First-principles data

r²SCAN + spin-orbit coupling predicts that p-type conduction in rhombohedral Sn2AgTeS3 in No. 166 (remark: The undoped crystal's own electrons and holes change the coefficient by 10 μV/K or more up to 10¹⁹ per cm³ at 300 K, up to 10²⁰ at 600 K and up to 10²¹ at 900 K, and the second set's often at heavier doping and lower temperature too. Those values, of which some even have their sign reversed, hang on the gap, and on giving electrons and holes the same relaxation time. r2SCAN usually makes a gap too narrow. HSE06 gives these bands a gap of 0.49 eV) has an absolute Seebeck coefficient S(T = 900 K) at doping level N = 1e+18 cm⁻³ of -52 μV K⁻¹, an absolute Seebeck coefficient S(T = 900 K) at doping level N = 1e+19 cm⁻³ of -45 μV K⁻¹, an absolute Seebeck coefficient S(T = 900 K) at doping level N = 1e+20 cm⁻³ of 23 μV K⁻¹ and an absolute Seebeck coefficient S(T = 900 K) at doping level N = 1e+21 cm⁻³ of 107 μV K⁻¹. r²SCAN and r²SCAN+rVV10 gives tetragonal GaBe2CuTe4 in No. 121 a n (E ⊥ c) of 2.945 and a refractive index nc (E ∥ c) of 2.940. r²SCAN + spin-orbit coupling gives p-type conduction in monoclinic GaInTe3 in No. 9 (remark: The undoped crystal's own electrons and holes change the coefficient by 10 μV/K or more up to 10¹⁸ per cm³ at 900 K, and the second set's often at heavier doping and lower temperature too. Those values hang on the gap, and on giving electrons and holes the same relaxation time. r2SCAN usually makes a gap too narrow. HSE06 gives these bands a gap of 1.18 eV) an absolute Seebeck coefficient S(T = 300 K) at doping level N = 1e+18 cm⁻³ of 380 μV K⁻¹, an absolute Seebeck coefficient S(T = 300 K) at doping level N = 1e+19 cm⁻³ of 199 μV K⁻¹, an absolute Seebeck coefficient S(T = 300 K) at doping level N = 1e+20 cm⁻³ of 80 μV K⁻¹ and an absolute Seebeck coefficient S(T = 300 K) at doping level N = 1e+21 cm⁻³ of 35 μV K⁻¹. r²SCAN + spin-orbit coupling gives p-type conduction in monoclinic BaSiP2O8 in No. 12 an absolute Seebeck coefficient S(T = 600 K) at doping level N = 1e+18 cm⁻³ of 752 μV K⁻¹, an absolute Seebeck coefficient S(T = 600 K) at doping level N = 1e+19 cm⁻³ of 554 μV K⁻¹, an absolute Seebeck coefficient S(T = 600 K) at doping level N = 1e+20 cm⁻³ of 355 μV K⁻¹ and an absolute Seebeck coefficient S(T = 600 K) at doping level N = 1e+21 cm⁻³ of 159 μV K⁻¹. r²SCAN gives orthorhombic Mg2AsN3 in No. 36 a formation energy of -0.66 eV atom⁻¹. r²SCAN+rVV10 and r²SCAN predicts that Mg3CdTe4 in P-4m2 (remark: signs depend on the cell's orientation) has an e15 component of the piezoelectric stress tensor of -0.13 C/m² and an e31 component of the piezoelectric stress tensor of -0.14 C/m². HSE06 + spin-orbit coupling gives tetragonal ordered AlSb0.5P0.5 in No. 115 an intrinsic charge-carrier density (ni, 600 K) of 7.7e+14 per cm³ and an intrinsic charge-carrier density (ni, 900 K) of 5.3e+16 per cm³. HSE06 + spin-orbit coupling gives conduction electrons in monoclinic IrAsS4 in No. 12 an absolute Seebeck coefficient S(T = 600 K) at doping level N = 1e+18 cm⁻³ of -446 μV K⁻¹, an absolute Seebeck coefficient S(T = 600 K) at doping level N = 1e+19 cm⁻³ of -253 μV K⁻¹ and an absolute Seebeck coefficient S(T = 600 K) at doping level N = 1e+20 cm⁻³ of -100 μV K⁻¹. r²SCAN predicts that orthorhombic PdBa in No. 63 (remark: without LO-TO splitting) has a highest phonon wavenumber at q = 0 (without LO–TO splitting) of 112 cm⁻¹. r²SCAN predicts that half-Heusler PtMgSb has a superconducting gap Δ of 0.032 meV, a London penetration length of 37 nm, a SC coherence length (ξ) of 4100 nm, an electronic heat capacity coefficient renormalised by electron-phonon coupling of 4.0 mJ/(K² mol of formula units), a sum of the spin-up and spin-down DOS at the Fermi energy of 0.40 per eV per atom and a plasma frequency ωp of 6.3 eV. r²SCAN predicts that tetragonal CrMgSe2 in No. 123 has a vibrational free energy at 50 K of 29 meV/atom, a vibrational free energy at 100 K of 25 meV/atom, a vibrational free energy at 200 K of 5 meV/atom, a vibrational free energy at 298 K of -25 meV/atom, a vibrational free energy at 600 K of -162 meV/atom and a vibrational free energy at 1000 K of -404 meV/atom. r²SCAN gives rhombohedral YLiS2 in No. 166 a constant-volume specific heat (Cv, 298 K) of 0.574 kJ/(kg K). r²SCAN predicts that rhombohedral K2CaC2O6 in No. 166 has a mean phonon frequency ⟨ω⟩ for K atoms of 132 cm⁻¹, a mean phonon frequency ⟨ω⟩ for Ca atoms of 236 cm⁻¹, a mean phonon frequency ⟨ω⟩ for C atoms of 1001 cm⁻¹ and a mean phonon frequency ⟨ω⟩ for O atoms of 478 cm⁻¹. r²SCAN predicts that rhombohedral IrLaSr2O6 in No. 148 has a root-mean-square displacement of Sr along one axis at 298 K of 0.102 angstrom, a root-mean-square displacement of La along one axis at 298 K of 0.074 angstrom, a root-mean-square displacement of Ir along one axis at 298 K of 0.060 angstrom and a root-mean-square displacement of O along one axis at 298 K of 0.105 angstrom. HSE06 + spin-orbit coupling predicts that conduction electrons in tetragonal WZn3N4 in No. 121 has an absolute Seebeck coefficient S(T = 300 K) at doping level N = 1e+18 cm⁻³ of -525 μV K⁻¹, an absolute Seebeck coefficient S(T = 300 K) at doping level N = 1e+19 cm⁻³ of -328 μV K⁻¹, an absolute Seebeck coefficient S(T = 300 K) at doping level N = 1e+20 cm⁻³ of -146 μV K⁻¹ and an absolute Seebeck coefficient S(T = 300 K) at doping level N = 1e+21 cm⁻³ of -47 μV K⁻¹. r²SCAN + spin-orbit coupling gives electrons in AgAl3As2Te2 in P-4m2 (remark: The undoped crystal's own electrons and holes change the coefficient by 10 μV/K or more up to 10¹⁸ per cm³ at 900 K, and the second set's often at heavier doping and lower temperature too. Those values hang on the gap, and on giving electrons and holes the same relaxation time. r2SCAN usually makes a gap too narrow. HSE06 gives these bands a gap of 1.46 eV) an absolute Seebeck coefficient S(T = 300 K) at doping level N = 1e+18 cm⁻³ of -436 μV K⁻¹, an absolute Seebeck coefficient S(T = 300 K) at doping level N = 1e+19 cm⁻³ of -240 μV K⁻¹, an absolute Seebeck coefficient S(T = 300 K) at doping level N = 1e+20 cm⁻³ of -68 μV K⁻¹ and an absolute Seebeck coefficient S(T = 300 K) at doping level N = 1e+21 cm⁻³ of -42 μV K⁻¹.